Simulation summary

At the DFT-PBE level, In3SbP2 (I-4m2) (-1.5% biaxial strain in the (110) plane) shows a lowest optical phonon at the zone centre (negative if imaginary) of 39.62 cm⁻¹.
According to DFT-PBEsol, cubic AlLaO₃ (+3.38% shear deformation between [001] and [110]) has a lowest optical phonon at the zone centre (negative if imaginary) of 131.6 cm⁻¹.